Crystal, Symmetry, System, Method, E_surf [J/m2]
Ca8Pt7TiF48, R-3, (01-12)-oriented surface, DFT (r2SCAN), 0.37